At the harmonic transition-state theory on optB88-vdW//rev-vdW-DF2 level, the reaction Hf(N(CH3)2)2* → Hf(CH3NCH2)(N(CH3)2)* + H* on Si-terminated HfSi(210) (axes b < c < a) (remark: the same calculation in rev-vdW-DF2 missed its lab check on barriers; the barrier may be too low, as DFT didn't follow the whole path) shows a lg(k_fwd/s⁻¹) at 200 °C of 6.8, a lg(k_fwd/s⁻¹) at 300 °C of 7.8, a lg(k_fwd/s⁻¹) at 400 °C of 8.6 and a lg(k_rev/s⁻¹) at 300 °C, site-normalised, unit coverages of 7.6.
At the r2SCAN meta-GGA level, the metal with the most spin at interstitial H (charge 0; with a neutral H atom or a hole on O) in melt-quenched amorphous InGaZnO4 (quench rate 270 K/ps) (remark: a learned potential made the glass; the isotropic part lacks core polarization; such forms are almost never the stable ones; some sites aren't minima in HSE06; most sites ionize in HSE06) shows an isotropic ⁶⁷Zn hyperfine coupling (mean over 8 sites where that is Zn) of -33.0 MHz, an isotropic ⁶⁷Zn hyperfine coupling (lowest of 8 sites where that is Zn) of -64.0 MHz, an isotropic ⁶⁷Zn hyperfine coupling (highest of 8 sites where that is Zn) of 1.0 MHz and a scatter (1σ) of the isotropic ⁶⁷Zn hyperfine coupling (over 8 sites where that is Zn) of 26 MHz.
At the RPBE level, Au self-diffusion along the Σ11 (113)[1-10] symmetric tilt grain boundary in fcc Au (remark: the same calculation in r2SCAN missed its lab check; may depend on the cell's width) shows a change in diffusion activation energy from bulk to boundary (direction of lowest activation energy) of -0.31 eV.
According to r²SCAN molecular dynamics, the recoil ejection of SiHCl2 from the surface of (100)-oriented Si (2×1 reconstruction, starting termination of one H per dimer atom, subsequent HCl uptake of 2.5 nm⁻²) (T = 0 K, supercell area 1.18 nm², outward normal recoil of the whole SiHCl2 species, with its Si atom 1.08 Å deeper than the topmost atom and 1 Si–Si bond to the surface) (remark: not checked against measurements) has an estimated residual outward kinetic energy of SiHCl2 after escape, for a recoil energy of 4.356 eV of 0.07 eV.
At the RPBE//rev-vdW-DF2 level, the reaction Ti(N(CH3)2)2Cl2* → Ti(N(CH3)2)Cl2* + N(CH3)2* on Al-terminated γ-TiAl(110) (remark: this method puts whole depositions too far uphill) shows a reaction energy relative to isolated adsorbed species, without coadsorbate interactions of -0.20 eV.
At the r²SCAN-D4/SMD//B3LYP-D4 level, the HF-aided aqueous reaction of water with the SiO2 model cluster Si(OSiH3)2F-OSiH3 that breaks the Si–O bond (microsolvated by 3 extra waters, 1 mol/L etchant, associative route) (remark: this method missed its lab check) shows an effective activation Gibbs energy at 25 °C (maximum rise above the lowest preceding minimum, reactants included) of 57.7 kJ mol⁻¹ and a per-bond log10 TST rate (rate in s⁻¹) for 1 M etchant at T = 25 °C of 2.7.
At the rev-vdW-DF2 level, BH3 adsorbed on Mo(110) with an B precoverage of 23.2 nm⁻² (simulation cell of 1.12 nm² in the surface plane) (remark: this method missed its lab check on clean surfaces) shows a surface binding energy of the adsorbate, E_b (negative if bound) of -2.00 eV and an adsorption energy difference from the bare surface (positive if weaker) of 0.97 eV.
According to HSE06 hybrid DFT, C on O's site next to Ti on Hf's site in HfO2 (space group Pca21) (in its lowest form at each charge) (remark: its two charges lie on unlike sites or axes; not checked against measurements) has a transition level (+2/−2) above E_v of 3.33 eV, a d(E_T − E_V)/dp, +2/-2 level of 7 meV/GPa and a pressure dependence of the (+2/-2) level depth below E_C, d(E_C − E_T)/dP of 2 meV/GPa.